Computed values

We ran r2SCAN meta-GGA on GaSb₃(PO₄)₆ (space group R3) and found that its electron mass (in the ab plane) is 0.78 m_e and its electron mass (along c) is 0.68 m_e.
When Cs₂YbIBrCl₂ (space group I4mm) is calculated with r2SCAN+rVV10, the electron mass (in the ab plane) is 0.36 m_e and the electron mass (along c) is 0.35 m_e.
When AlCrS3 (space group Pnma) is calculated with r2SCAN meta-GGA, the electron mass (along b) is 1.2 m_e, the electron mass (along a) is 1.9 m_e and the electron mass (along c) is 12 m_e.
We ran r2SCAN meta-GGA on cesium strontium gallium fluoride (CsSrGaF₆) (space group P312) and found that its electron mass (in the ab plane) is 0.60 m_e and its electron mass (along c) is 0.57 m_e.
When Cu₃P₂Se₈ (space group P3̄m1) is calculated with r2SCAN+rVV10, the electron mass (in the ab plane) is 4.3 m_e and the electron mass (along c) is 16 m_e.
We ran r2SCAN+rVV10 on lanthanum copper tin selenide (LaCuSnSe₃) (space group P2₁/m) and found that its electron mass (along b) is 0.57 m_e, its electron mass (at 8° from [101]) is 0.63 m_e and its electron mass (at 7° from [10−1]) is 2.8 m_e.
We ran r2SCAN+rVV10 on rubidium neptunium sulfide (Rb₂NpS₃) (space group C2/m) and found that its electron mass (along a) is 5.7 m_e.
When Fr₂BrCl₇ (space group I4/mmm) is calculated with r2SCAN+rVV10, the electron mass (in the ab plane) is 0.63 m_e.
When NdCrO4Cl (space group C2/m) is calculated with r2SCAN meta-GGA, the electron mass (at 19° from c) is 2.0 m_e, the electron mass (at 19° from the normal to the bc plane) is 2.9 m_e and the electron mass (along b) is 3.9 m_e.
When MgFeInO4 (space group Imma) is calculated with r2SCAN+U, the electron mass (along a) is 10 m_e and the electron mass (along b) is 12 m_e.
We ran r2SCAN+rVV10 on intermetallic BaInBi (space group P3m1) and found that its electron mass (in the ab plane) is 0.18 m_e and its electron mass (along c) is 0.67 m_e.
We ran r2SCAN+rVV10 on InAlS3 (space group Cmc21) and found that its electron mass (along a) is 0.34 m_e, its electron mass (along b) is 0.45 m_e and its electron mass (along c) is 0.47 m_e.
When Mg₂SiTe₄ (space group I4̄2m) is calculated with r2SCAN+rVV10, the electron mass (in the ab plane) is 0.75 m_e and the electron mass (along c) is 0.55 m_e.
When CaGeS₂ (space group P2₁/m) is calculated with r2SCAN+rVV10, the electron mass (along a) is 0.42 m_e, the electron mass (along b) is 0.44 m_e and the electron mass (along c) is 11 m_e.
When YPS₄ (space group P2₁/c) is calculated with r2SCAN+rVV10, the electron mass (along b) is 1.2 m_e, the electron mass (at 14° from the normal to the ab plane) is 1.2 m_e and the electron mass (at 14° from a) is 2.4 m_e.
When vanadium oxide (VO) (space group Pmmn) is calculated with r2SCAN+U, the electron mass (along b) is 0.28 m_e, the electron mass (along a) is 3.7 m_e and the electron mass (along c) is 5.2 m_e.